DFT results

When an O atom (bonded to 2 In and 2 Ga; 3.59 Å from the defect) at an O vacancy (charge 0; the missing O was bonded to 1 In and 2 Ga; nearest metals In at 1.7 Å, Ga at 1.8 Å, Ga at 2.6 Å, Ga at 3.1 Å and In at 3.8 Å) in amorphous In-Ga-Zn oxide (In:Ga:Zn = 3:2:1) is calculated with HSE06 on r²SCAN geometries (remark: such values missed their lab check; a learned potential made the glass), the quadrupole coupling C_Q of ¹⁷O is 2.41 MHz.